First-principles data

Crystal & Space group & Case & Functional & Remark & Yttrium-89 principal hyperfine coupling closest to zero [MHz] & Intermediate-magnitude principal component of A(⁸⁹Y) [MHz] & ⁸⁹Y hyperfine A-tensor eigenvalue of largest magnitude [MHz] \\
\hline
cubic yttrium sesquioxide & Ia-3 & Y vacancy next to a N substitutional on O, charge -3, spin 1/2, on the Y site with 6 O at a mean 2.28 Å, about C1 symmetry, nucleus: Y with 1 N at 2.22 Å and 5 O at 2.27 to 2.36 Å, 2.22 Å from the atom with the most spin & HSE06 hybrid DFT & the isotropic part lacks core polarization & 3.87 & 7.68 & 7.92 \\
hafnium zirconate & Pc & Y substitutional on Hf next to a Sr substitutional on Hf, polar orthorhombic phase, Hf and Zr in alternate (001) planes, charge 0, spin 1/2, about C1 symmetry, nucleus: Y with 8 O at 2.11 to 2.53 Å, part of the defect, 4.35 Å from the atom with the most spin & HSE06 hybrid DFT & a lower, rearranged state exists; the isotropic part lacks core polarization & -0.12 & -0.14 & -1.02 \\